A sheet of ZrSn3Se8 [P2/m] (1 layer) was studied in r²SCAN+D3(BJ)-ATM, where its ionization energy equals 6.38 eV.

The (100) facet of platinum silicide (Pt4Si) [P4/nmm] (5.9 Å film) was studied in HSEsol (remark: doubtful), where its near-Fermi-level density of states (DOS, window half-width ≈ 0.2 eV) equals 0.574 states/eV per atom.

Co5IrPtRhRu2 [Cm] was studied in PBEsol, where its near-Fermi-level density of states (DOS, window half-width ≈ 0.4 eV) equals 1.391 states/eV per atom, its spin polarization around the Fermi energy equals -15.43 %, its largest single-site spin moment (m_max) equals 1.746 μB and its excess enthalpy over a mechanical mixture of C2/m Ru2Ir2Co5Pt and C2/m Ru2Rh2Co5Pt equals -0.116 meV per atom.

Within SCAN, Mg2Hg6SeSTe6 [Pm] (remark: doubtful: it includes the strain energy of another functional's geometry) is found to have an excess enthalpy over a mechanical mixture of R3m MgHg3SeTe3 and R3m MgHg3STe3 of -1.149 meV per atom.

Within r²SCAN, the Nb_Ni[0] defect (site 3 of 3) in Nb-Ni compound NbNi7 [P-6m2] (24-atom cell, Nb-rich) is found to have an E_f of 0.33 eV.

Within r²SCAN+SOC, the V_Si[0] defect (next to 1 Ge, 3 Hf, 4 Si and 2 Ti) in ordered Hf0.5Ti0.5Ge0.25Si1.75 [C2] (24-atom cell) is found to have a near-Fermi-level density of states (DOS, window half-width ≈ 0.4 eV) of 0.432 states/eV per atom.

Bi3S2Sb3Te7 [P1] was studied in mTASK (remark: doubtful), where its directionally averaged hole effective mass (harmonic mean) equals 0.231 m_e.

The (110) facet of Mn-Fe compound Mn3Fe4 [C2/m] (7.6 Å film) was studied in LDA, where its near-Fermi-level density of states (DOS, window half-width ≈ 0.2 eV) equals 1.675 states/eV per atom, its spin polarization around the Fermi energy equals 18.71 % and its largest single-site spin moment (m_max) equals 2.241 μB.

A neutral Y vacancy (next to 12 Ir, 1 Y and 3 Zr) in Y3ZrIr8 [Cm] (36-atom cell) was studied in r²SCAN, where its mean radial shift ⟨Δr⟩ of the defect's first neighbours (negative if inward) equals -0.099 Å and its maximum displacement of a host atom from its unrelaxed position equals 0.504 Å.

Within HSE06, the (10-10) surface of Zr3PtNi2Zn3 [P-62m] (12.0 Å film) is found to have an E_vac − EF of 3.79 eV.

Within r²SCAN+SOC, ordered Cs0.5Rb0.5HCl2 [I422] is found to have a CBM effective mass of 0.44 m_e.

Within MACE-MPA-0 (machine-learned potential), the H_i[0] defect in Co-Pt compound Co5Pt7 [Cm] (36-atom cell, Pt-rich) is found to have an E_f of 0.38 eV.